DFT results

[r2SCAN+rVV10] β-Si3N4(0001) surface with 6.0 NH2 groups and 6.0 NH groups per nm², etch step (*N)2(*NH)SiBr + HF(g) + H2O(g) → (*N)2(*NH)SiF + HBr(g) + H2O(g) (HF replacing Br, with H2O as the proton's relay), simulation cell of 1.50 nm² (remark: this method missed its lab check on barriers; a higher saddle may lie on the way; the saddle covers only part of the step): E(TS) − E(adsorbed reactants) = 1.48 eV, transition-state energy relative to the separated reactants = 0.27 eV, Ea,rev (from adsorbed products) = 1.69 eV
[HSE06-D3(BJ)//r2SCAN+rVV10] 2×1 reconstruction of Si(100) with one NH2 and one H coadsorbed on each dimer and NH2 at the same end of every dimer in a row, reaction Si-H* + SiMe3(NMe2) → Si-SiMe3* + HNMe2 (SiMe3(NMe2) = (dimethylamino)trimethylsilane), A = 1.18 nm² per cell (remark: r2SCAN+rVV10 missed its lab check on barriers; a higher saddle may lie on the way; the saddle covers only part of the step): ETS − EIS, with the adsorbed state as initial state (IS) = 1.24 eV, transition-state energy relative to the separated reactants = 0.63 eV
[rev-vdW-DF2//r2SCAN+rVV10] a-SiO2 (4.1 OH/nm²), reaction [C5H13O2Si]* + Ru(PhEt)(Et-chd) → [C5H13O2Si]Ru(PhEt)* + Et-chd (Ru(PhEt)(Et-chd) = (1-ethyl-1,4-cyclohexadiene)(ethylbenzene)ruthenium) at a full inhibitor layer of trimethoxy(propyl)silane (bound by Si(nPr)(OMe)3 + H* → SiC5H13O2* + CH4O; 2.8 per nm²), A = 1.45 nm² per cell (remark: not checked against measurements; crowded by its periodic images; from a constrained structure, not a true saddle; one patch of a glass that a learned potential made; the constraint may raise the top; the slab has a lower form; the true top may be higher): ETS − EIS, with the adsorbed state as initial state (IS) = 3.00 eV
[r2SCAN+rVV10] bare amorphous HfO2, etch step *OH + *OH → *O + H2O(g) (H2O forming from OH and a neighbouring OH; once the site has reacted with 2 HCl), 1.19 nm² cell (remark: not checked against measurements; one patch of a glass that a learned potential made; the initial surface may have a lower form): activation barrier = 1.15 eV, reverse activation barrier relative to the adsorbed products = 0.32 eV
[r2SCAN+rVV10] bare TiN(100), reaction Ru(dmbd)(CO)3 → Ru(dmbd)(CO)2* + CO* (dissociative adsorption; dmbd = 2,3-dimethylbutadiene), 1.16 nm² cell (remark: this method missed its lab check on barriers): surface reaction barrier from the adsorbed reactant, E_act = 0.79 eV, transition-state energy relative to the separated reactants = -1.00 eV, overall reaction barrier, maximum energy rise from any state to a subsequent state = 0.79 eV
[rev-vdW-DF2//r2SCAN+rVV10] Mo(110) whose terrace holds 0.9 Cl atoms per nm², etch step *MoO2Cl + *Cl → MoO2Cl2(g) (the Mo is an adatom, and takes Cl from the terrace), surface area of 1.12 nm² per cell (remark: not checked against measurements; a higher saddle may lie on the way): activation barrier = 0.66 eV, reverse activation barrier relative to the adsorbed products = 0.05 eV, overall barrier including desorption (largest rise from any state to a later one) = 5.43 eV
[HSE06-D3(BJ)//r2SCAN+rVV10 with a CCSD(T) cluster correction] otherwise H-covered Si(001) with a (2×1) reconstruction, reaction H* + Cl* → HCl(g) (recombinative desorption) at neighbouring atoms of two dimers in one row (Si-H and Ge-Cl), A = 2.36 nm² per surface cell (remark: r2SCAN+rVV10 missed its lab check on barriers; a lower path may exist; the saddle may be that of another motion): activation barrier = 2.73 eV, Ea,rev (from adsorbed products) = 0.01 eV
[HSE06-D3(BJ)//r2SCAN+rVV10 with a ωB97M-V cluster correction] Ge(100)-(2×1):Cl with one Cl on each dimer atom, etch step H(g) → H (on its neighbour Ge), with the surface's Ge-Ge parted (the first reaction of H• near the Ge-Ge back bond of (*Ge)2(*GeCl)GeCl), surface area of 1.28 nm² per cell (remark: r2SCAN+rVV10 missed its lab check on barriers; a lower path may exist; another bond may react more easily; semilocal DFT tends to lower or remove radicals' barriers; the saddle may be that of another motion): forward activation barrier starting from the adsorbed reactant = 0.03 eV, transition-state energy relative to the separated reactants = 0.02 eV, energy barrier for the back reaction = 1.08 eV, overall activation energy, taken as the largest climb from any state to a later one = 0.03 eV